First-principles data

With PET-OMat-S (machine-learned potential), we obtain for a sheet of InSb3S2Te4 (space group P1) (1 layer) (remark: doubtful: it includes the strain energy of another functional's geometry) a formation energy of -0.17 eV per atom.

With vdW-DF3-opt2, we obtain for SbH4I (space group P4/nmm) a formation energy of 0.10 eV per atom.